YAgS$_2$ in P3m1, No. 156, (11-20) surface plane, 8.0 Å film by r2SCAN+D3(BJ)-ATM → conduction band minimum below the vacuum level 2.79 eV
Ga$_2$SiS in I-42d, No. 122, (1 1 0) surface plane, 7.8 Å film by BEEF-vdW → conduction band minimum below the vacuum level 4.15 eV
HfO$_2$ in P4$_2$/nmc, No. 137, (1 0 1) surface plane, 11.7 Å film by r2SCAN+D3(BJ)-ATM → conduction band minimum below the vacuum level 2.26 eV [experiment: HfO2 (phase not stated): electron affinity 2.5 eV]
RhBr$_3$, Te atom occupying a Br lattice site in a sheet, 1 in 24 by HSE06 (remark: doubtful) → conduction band minimum below the vacuum level 5.15 eV
AcFBrI, Cl substituting for F in a sheet, 1 in 9 by HISS → conduction band minimum below the vacuum level 2.73 eV
SnHgS$_2$ in P-1, No. 2, (0 0 1) surface plane, 9.2 Å film by r2SCAN → conduction band minimum below the vacuum level 5.87 eV
Sn$_3$Ge$_2$Si in I-4m2, No. 119, (1 0 0) surface plane, 6.5 Å film, hydrogen-capped by r2SCAN+D3(BJ) → conduction band minimum below the vacuum level 3.35 eV
M-YTaO$_4$ in C2/c, No. 15, (1 1 0) surface plane, 4.7 Å film by HSE06 → conduction band minimum below the vacuum level 1.57 eV
NaBC in P6$_3$/mmc, No. 194, (11-20) surface plane, 7.0 Å film by HSE06 → conduction band minimum below the vacuum level 1.47 eV
PbGe2Br6, neutral Br vacancy (next to 3 Ge) in a sheet, 27-atom cell by HSE06 → conduction band minimum below the vacuum level 4.34 eV
ZnPSeS$_2$, neutral antisite Se on the S sublattice in a sheet, 30-atom cell by HLE16 → conduction band minimum below the vacuum level 5.07 eV
CdO in I4/m, No. 87, (1 1 0) surface plane, 12.8 Å film by HISS → conduction band minimum below the vacuum level 4.15 eV
WMo$_2$S$_5$Te, freestanding sheet by TASK (remark: doubtful) → conduction band minimum below the vacuum level 3.40 eV
ZrP$_2$O$_7$ in Pnnm, No. 58, (0 0 1) surface plane, 10.9 Å film by HSE03 → conduction band minimum below the vacuum level 5.04 eV
gamma-MnO$_2$ in C2/m, No. 12, (0 0 1) surface plane, 6.0 Å film by r2SCAN (remark: not the ground state) → conduction band minimum below the vacuum level 6.96 eV [experiment: MnO2 (β, P42/mnm): electron affinity 5.29 eV (pyrolytic, n-type, high vacuum after heat treatment)]
UAsTe in P4/nmm, No. 129, (1 0 0) surface plane, 4.1 Å film by PBEsol+SOC (remark: doubtful) → conduction band minimum below the vacuum level 4.92 eV